Simulation summary

Y2Te3 (diyttrium tritelluride) in Fddd, start: r²SCAN, carriers: electrons; G0W0 from r2SCAN, with spin-orbit coupling where it matters, at 300 K; electron DOS effective mass (G0W0) 0.93 m₀